Computed values

1. ordered Sr0.5Ca0.5Br2(11-20) surface in R-3m, #166, 10.4 Å film: GGA-PBE calculated energy gap 3.73 eV
2. Ga2AlSb3 in Cm, #8: HSE06@PBE calculated energy gap 0.84 eV
3. MnMoN2 in P6_3/mmc, #194: HSE calculated energy gap 0.00 eV
4. MoPBr in R3m, #160: r²SCAN calculated energy gap 0.00 eV
5. Bi2Sb4Se6Te3 in C2/m, #12: PBE0@PBE calculated energy gap 1.27 eV
6. Ni2GaAs(100) surface in Pmn2_1, #31, 10.4 Å film: r²SCAN calculated energy gap 0.00 eV
7. CoFe, (110)-oriented film, about 8 Å thick, with Ga for the outermost Fe: GGA-PBEsol calculated energy gap 0.00 eV
8. niobium tetrabromide in C2/m, #12: vdW-DF-cx calculated energy gap 0.73 eV